Calculated properties

rev-vdW-DF2 predicts that an ordered monolayer of the carboxylic acid C13H26O2 (R-COOH → RCOO* + ½ H2, R = dodecyl) on clean Ru(10-10) (packing density 3.49 molecules/nm², 2 per supercell) has a number of gauche defects in the tails of 0 per cell, a mean number of adsorbate–substrate bonds of 2 per molecule and an avg. bond length, adsorbate O to substrate Ru of 2.07 angstrom.

rev-vdW-DF2 predicts that an ordered monolayer of the carboxylic acid C13H26O2 (R-COOH → RCOO* + H*, R = dodecyl, H* on a surface anion) on uncovered β-Ga2O3 (010) surface (packing density 2.91 molecules/nm², 2 per supercell) has a number of gauche defects in the tails of 0 per cell, a mean number of adsorbate–substrate bonds of 2 per molecule and an avg. bond length, adsorbate O to substrate Ga of 2.02 angstrom.